Calculations on the etch step (*O)2(*SiH)SiH + H(g) → (*O)2SiH2 + *SiH• (H• breaking the Si-Si dimer bond; O inserted in two of its back bonds) on Si(100)-(2×1), with one H on each dimer atom (1.18 nm² cell) with r²SCAN+rVV10 (remark: not checked against measurements) yield a reaction energy referenced to the separated reactants of -1.52 eV.
Calculations on the reaction Rh(acac)(cod)* + O* → Rh(cyclo[CH2CH2CHCHCH2CHCHCH])(acac)* + OH* on Rh(211) (acac: acetylacetonate, cod: 1,5-cyclooctadiene) with optB88-vdW//rev-vdW-DF2 (remark: this method puts whole depositions too far uphill) yield a reaction energy at infinite separation of the adsorbed species of -1.37 eV.
Calculations on PH2(a) → PH(a) + H(a) on the Si-terminated (110) face of Mo3Si with optB88-vdW//rev-vdW-DF2 (remark: not checked against measurements) yield a reaction energy at infinite separation of the adsorbed species of -0.28 eV.
Calculations on the conversion of Ti(CH3CH(CH2)CH3)Cl3* to TiCl3* plus CH3CH(CH2)CH3* on the Al3Ti(110) slab terminated by aluminum with rev-vdW-DF2 (remark: this method puts whole depositions too far uphill) yield a reaction energy at infinite separation of the adsorbed species of 0.29 eV.
With optB88-vdW//r²SCAN+rVV10, we obtain for the reaction C4H9S* → C4H9* + S* at a full inhibitor layer of butanethiol (bound by BuSH → C4H9S* + ½ H2; 6.1 per nm²) on Co (0001), bare (lateral cell area: 1.47 nm²) (remark: r2SCAN+rVV10 missed its lab check on layers' densities and losses; other bonds change too; the products may lie far above their lowest places) a ΔE_rxn to the adsorbed products of 0.83 eV.
Calculations on CH3CH2OH(ads) → CH3CH2O(ads) + H(ads) on the Ir(111) surface with RPBE//rev-vdW-DF2 (remark: not checked against measurements) yield a reaction energy at infinite separation of the adsorbed species of 0.30 eV.
Calculations on COOH* → CO* + OH* on Al/Co-terminated CoAl(110) with optB88-vdW//rev-vdW-DF2 (remark: not checked against measurements) yield a reaction energy at infinite separation of the adsorbed species of -1.35 eV.
Calculations on Al(CH3)Cl(a) → Al(CH3)(a) + Cl(a) on Al3Sc(111)-Al/Sc with rev-vdW-DF2 (remark: this method puts whole depositions too far uphill) yield a reaction energy at infinite separation of the adsorbed species of 0.03 eV.
With optB88-vdW//rev-vdW-DF2, we obtain for the reaction CH3CCH2* → CH2CCH2* + H* on Al-terminated RuAl(100) (remark: not checked against measurements) a reaction energy at infinite separation of the adsorbed species of 0.07 eV.
With RPBE//rev-vdW-DF2, we obtain for the CH2N* → HCN* + H* step on the Ni-terminated δ-Ni2Si(100) slab (axes b < a < c) (remark: not checked against measurements) a reaction energy at infinite separation of the adsorbed species of 0.32 eV.
Calculations on the reaction Ta(N(CH3)2)3N* + H* → Ta(N(CH3)2)2N* + HN(CH3)2* on N-terminated ε-TaN(10-11) with RPBE//rev-vdW-DF2 (remark: this method puts whole depositions too far uphill) yield a reaction energy at infinite separation of the adsorbed species of -0.33 eV.
Calculations on the reaction CH3NC* + O* → CH2NC* + OH* on Ni(111) with rev-vdW-DF2 (remark: not checked against measurements) yield a reaction energy at infinite separation of the adsorbed species of 0.62 eV.
With rev-vdW-DF2 on r²SCAN+rVV10 geometries, we obtain for the reaction Si-O + HCl → Si-Cl + H-O of one molecule with one Si-O bond in amorphous Si2N2O network (one bond chosen as representative, 1.64 Å long, coordination 1 O + 3 N at the attacked Si and 2 Si at the leaving O, angle at that O 126°) (remark: the same calculation in r2SCAN+rVV10 missed its lab check on reaction energies; a learned potential made the glass; other bonds change too) a net reaction energy E_rxn (reference: molecule in vacuum and empty glass matrix, negative values favorable) of 1.07 eV.
With r²SCAN+rVV10//rev-vdW-DF2, we obtain for Ti(NH3)F3(a) → Ti(NH2)F3(a) + H(a) on TiN(100)-N/Ti (remark: this method puts whole depositions too far uphill) a reaction energy at infinite separation of the adsorbed species of -0.97 eV.
With HSE06-D3(BJ)//r²SCAN+rVV10, we obtain for the reaction O-H* + HfCl4 → O-HfCl3* + HCl at a full inhibitor layer of acetylacetone (enol) (bound by Hacac + OH* → C5H7O2* + H2O; 2.8 per nm²) on wurtzite CoO(0001) with 5.7 bridging OH per nm² (a model of cobalt's native oxide) (1.40 nm² cell) (remark: not checked against measurements) a ΔE_rxn (separated reactants → separated products) of -1.27 eV.
With r²SCAN+rVV10, we obtain for the reaction O-H* + Hf(NEtMe)4 → O-Hf(NEtMe)3* + HNEtMe (Hf(NEtMe)4 = tetrakis(ethylmethylamido)hafnium) at a full inhibitor layer of butanethiol (bound by BuSH + OH* → C4H9S* + H2O; 3.3 per nm²) on amorphous HfO2 with 6.7 OH per 100 Å² of surface (lateral cell area: 1.19 nm²) (remark: not checked against measurements; a surface atom is drawn up, over an unknown barrier; one patch of a glass that a learned potential made; the separated products may be too high) a ΔE_rxn (separated reactants → separated products) of -0.33 eV.